| compound | case | functional | remark | in-plane IR intensity per cell (x + y) [km/mol] |
|---|---|---|---|---|
| α-cristobalite SiO$_{2}$(101) surface with 4.9 single silanol groups per nm² | band of the antisymmetric deformation of CH3 bonded to Si (6 modes per cell) at the reacting site before the step O-SiMe3* + [AlMe2(OiPr)]2 → O-Al2Me3(OiPr)2* + SiMe4 (earlier: SiMe3(NMe2) binds at O-H and loses NMe2 as HNMe2), 1.6 nm² cell | GGA-PBEsol | not checked against measurements; rough, from few k-points | 6.7 |